Calculated properties

Task: estimate the PBEsol result for TaV5Rh2 [P-4m2] (+2% biaxial strain in the (001) plane).
Answer: volume 14 Å³/atom